Simulation summary

p(2×2)-reconstructed Ge(100) slab (initially adsorbate-free, tilted dimers) with HF added at an areal density of 6.3 nm⁻², recoil ejection of HF from the surface, kick along the outward normal to the group HF as a whole, which has no covalent bonds to the surface and whose F is outermost, 1.28 nm² cell at 0 K, one trajectory after a recoil of 1.415 eV; r²SCAN molecular dynamics (remark: may be off, as the trajectory didn't conserve energy well); maximum restoring force on HF: 0.59 eV/Å; increase in HF height at maximum force F_max: 0.430 Å; emission angle θ with respect to the surface normal as the HF comes clear: 32 °; lateral kinetic energy of HF as it clears the surface: 0.11 eV; internal kinetic energy E_kin,int of HF on clearing the surface: 0.01 eV; E_kin of the slab at the instant the ejected HF clears the surface: 0.31 eV